Computed values

amorphous In-Zn oxide (In:Zn = 1:5), O atom (of those within 4 Å) whose 1s level changes most at an O vacancy (charge +2) by r2SCAN with half a core hole (remark: such values missed their lab check; a learned potential made the glass; some sites aren't minima in HSE06; some sites include a lasting rearrangement of the glass) => SD (1σ) of the shift in O K-edge XANES centroid energy over 25 sites 0.28 eV, 3-site average of the K-edge NEXAFS centroid shift for O bonded to 2 In and 2 Zn, with respect to the same atom in the defect-free cell -0.27 eV, 11-site average of the K-edge NEXAFS centroid shift for O bonded to 1 In and 3 Zn, with respect to the same atom in the defect-free cell -0.13 eV, shift of the O K-edge absorption centroid relative to the same atom without the defect, mean over the 9 sites bonded to 4 Zn -0.09 eV